Q: What does r2SCAN give for NaTi2Ta4Bi2 [I4/mmm]?
A: The D_calc is 11.21 g/cm³, the E_hull (compound itself excluded from the hull) is 38 meV per atom, the cohesive energy is 5.36 eV per atom and the electronic DOS g(E_F) is 0.81 per eV per atom.

Q: What does HSE06 give for InGaSeS2 [P-3m1, No. 164]?
A: The calculated minimum direct energy gap is 1.95 eV.